DFT results

We ran transition-state theory on HSE06-D3(BJ)//r2SCAN+rVV10 on the reaction [C6H6N]* + WF6 → F* + [C6H6N]WF5 at a full inhibitor layer of aniline (bound by aniline + OH* → C6H6N* + H2O; 4.5 per nm²), less one molecule per cell, on amorphous Al2O3 with 7.2 OH per nm² (1.11 nm² cell, gas at 10 Pa) (remark: not checked against measurements; from a constrained structure, not a true saddle; one patch of a glass that a learned potential made; the slab has a lower form; with estimated vibrations) and found that its lg(r_net / s⁻¹) per site, competing pathways excluded, T = 250 °C is -9.9, its lg(r_net / s⁻¹) per site, competing pathways excluded, T = 400 °C is -7.9 and its lg(r_net / s⁻¹) per site, competing pathways excluded, T = 550 °C is -6.5.